First-principles data

r²SCAN predicts that an O atom (bonded to 2 In and 2 Zn; 2.87 Å from the defect) at an O vacancy holding one H (charge -1; as H on metal; the missing O was bonded to 2 In and 2 Zn; nearest metals Zn at 1.8 Å, In at 2.3 Å, In at 2.4 Å, Zn at 2.7 Å and Zn at 3.6 Å) in a-InZnO (In:Zn = 1:5) (remark: not checked against measurements; a learned potential made the glass; it may ionize in a larger cell; metals trap two of the electrons, and in HSE06 such forms are almost never as stable as charge +1; without the cell's charged background, about 0.2 eV higher per unit of positive charge; with the core hole its sign may differ) has an initial-state O 1s binding-energy shift (relative to its element's mean in the defect-free film) of 0.49 eV and an initial-state O 1s binding-energy shift (relative to the same atom without the defect) of -0.17 eV.
r²SCAN gives an O atom (bonded to 1 In and 2 Ga; 3.99 Å from the defect) (the lower in shift of 2 such) at an O vacancy holding two H (charge 0; as two H on metals; the missing O was bonded to 3 Ga; nearest metals Ga at 1.9 Å, Ga at 2.3 Å, Ga at 2.4 Å, Ga at 2.9 Å and Ga at 3.0 Å) in a-InGaO (In:Ga = 1:2) (remark: not checked against measurements; a learned potential made the glass; with the core hole its sign may differ) an initial-state O 1s binding-energy shift (relative to its element's mean in the defect-free film) of 0.07 eV and an initial-state O 1s binding-energy shift (relative to the same atom without the defect) of 0.04 eV.